Computed values

Task: estimate the r2SCANh result for GeSi2 (P3m1) (-3% uniaxial strain along [0001], other dimensions held).
Answer: computed lowest direct band-gap energy E_dir 1.626 eV

Q: What does GGA-PBEsol give for Y2InN3 (P-3m1, #164)?
A: The C33 is 311.2 GPa, the C44 is 81.67 GPa, the Poisson's ratio (Hill) is 0.264, the polycrystalline longitudinal sound velocity is 6.656 km s⁻¹, the S-wave velocity of the polycrystalline material is 3.767 km s⁻¹ and the Debye temperature from elastic constants is 521.5 K.

Q: What does GGA-PBE give for HfS (P6_3mc, #186)?
A: The D_calc is 8.421 g cm⁻³, the nearest-neighbor distance averaged over all atoms is 2.476 Å, the unit-cell parameter a is 3.429 Å, the unit-cell edge length c is 8.153 Å and the shortest distance between hafnium and a neighbouring atom is 2.476 Å.

Task: estimate the r2SCAN meta-GGA result for YSc2InN4 (P4mm, #99).
Answer: V/N 12.7 Å³/atom